First-principles data

formula	symmetry	method	energy difference ΔE with respect to the wurtzite phase [meV per atom]
tetragonal BeS	P4_2/mnm, #136	DFT-PBEsol	55.36